Calculated properties

At the r2SCAN+rVV10 level, Pm-3m LaAlO3(110), distorted by relaxation, on Fm-3m Ir(110) (remark: an idealized interface; this method failed its lab check) shows a relaxed-ion inverse interface capacitance of -0.6 m²/F and an excess equivalent oxide thickness Δt_eq with ions relaxed in the field of -0.2 Å.

At the r²SCAN level, a crystalline Hf3VC4 gate electrode on a-Al2O3, with 7 interfacial O atoms per nm² (remark: a learned potential made the glass) shows a separated-electrode WF of 4.882 eV.

According to r2SCAN+rVV10, W(110) on Zr-ended CaZrO3(010) (orthorhombic perovskite structure) (remark: this method failed a lab check: a work of adhesion's change between two substrates) has a separation work of 1.97 J/m2, a W_adh (upper limit 2 × metal surface energy) of 1.97 J/m2 and an equilibrium contact angle of 120 deg.

According to r²SCAN, YAg in contact with ZnO(000-1) has an interface energy E_int of -5.06 J/m2.

According to r²SCAN, an a-Si0.5Ta0.5O1.93N0.21 gate dielectric on 4H-SiC (remark: a learned potential made the glass) has an insulator mass density ρ of 4.773 g/cc and a high-frequency dielectric constant of the insulator of 3.144.

According to r²SCAN, Pt in contact with CdTe(001) has an interface energy E_int of 0.45 J/m2.

According to r2SCAN with HSE06 band edges, crystalline OsPt on amorphous ZrO2 with 7 O/nm² between them (remark: a learned potential made the glass; doubtful) has a barrier height Φ_Bp of 1.906 eV.

According to r²SCAN, Ir in place of Ni at the interface of NiSi(010) on Si(001) (1.69×10¹⁴ per cm²) (remark: an idealized interface; this method failed its lab check) has a segregation energy from bulk NiSi of -0.45 eV and a change in n-type Schottky barrier height (doped − undoped) of 0.05 eV.